Calculated properties

Task: estimate the PET-MAD-S 1.6 (machine-learned potential) result for Ge3Si (P-4m2).
Answer: volume 22 Å³ per atom

Task: estimate the DFT (PBE) result for PbSnO3 (Amm2).
Answer: density 8.655 g/cm³, mean distance to the nearest neighbour 2.124 Å, lattice constant a 4.128 Å, lattice constant b 5.864 Å, lattice constant c 5.927 Å and mean distance from the Sn site to its 6 nearest neighbours 2.089 Å
In experiments on PbSnO3 (phase not stated), the density is 8.1 g/cm³.

Q: What does PBE+U give for SrGeVO4 (Pnma, No. 62)?
A: The formation energy is -2.6 eV per atom.

Task: estimate the DFT (PBE) result for hexagonal WO3 (P6/mmm).
Answer: shear modulus (Hill average) 115.8 GPa, Young's modulus (Hill average) 285.6 GPa, elastic constant C11 378.4 GPa, elastic constant C12 86.23 GPa and elastic constant C13 30.01 GPa

Q: What does DFT (PBE) give for Sr6SiGeO2 (Pmma, No. 51) ((001) biaxial strain, ε = +2.4%) (remark: doubtful: the gap is so narrow that the bands may be inverted)?
A: The hole mass (harmonic mean over directions) is 0.121 m_e.

Task: estimate the DFT (PBEsol) result for Mg2AgCd (Fm-3m, No. 225).
Answer: formation energy -0.2 eV per atom

Task: estimate the DFT (PBE) result for Ag2FCl (P4/mmm, No. 123).
Answer: calculated smallest direct gap 2.311 eV

Q: What does DFT (PBE) give for TiMnPb2Si2 (C2/m)?
A: The density of states within about 0.2 eV of the Fermi level is 0.663 states/eV per atom, the spin polarisation near the Fermi level is -26.24 % and the largest spin moment on one atom is 3.731 μB.

Task: estimate the PET-OMAD-S (machine-learned potential) result for zirconium titanate (ZrTiO4) (R-3m, No. 166) (P = 1.5 GPa).
Answer: volume 10 Å³ per atom

Task: estimate the rSCAN result for hexagonal La2O2S (P-3m1) (+1.2% biaxial strain in the (10-10) plane).
Answer: hole mass (harmonic mean over directions) 1.325 m_e

Q: What does DFT (PBEsol) give for Cd3BeS3Se (R3m, No. 160)?
A: The volume is 22 Å³ per atom.

Q: What does DFT (PBE) give for Pr2Cr15Pb2C3 (R-3m, No. 166)?
A: The lattice constant a is 9.032 Å and the lattice constant c is 12.84 Å.

Task: estimate the DFT (LDA) result for InGaO3 (Cm, No. 8) (ε_[001] = +3%, uniaxial).
Answer: mean electron effective mass 0.18 electron masses

Q: What does PET-MAD-S 1.6 (machine-learned potential) give for NaCuI2 (P4/mmm)?
A: The lowest optical phonon at the zone centre (negative if imaginary) is -87.52 cm⁻¹.

Task: estimate the DFT (LDA) result for MnFeNi6 (P4/mmm, No. 123) ((100) biaxial strain, ε = +1.5%).
Answer: net magnetic moment 1.2 μB per atom

Task: estimate the DFT (PBE) result for CdMn3Te4 (P-3m1, No. 164) (P = 4.5 GPa).
Answer: density of states within about 0.2 eV of the Fermi level 0.347 states/eV per atom, spin polarisation near the Fermi level 13.18 % and largest spin moment on one atom 3.842 μB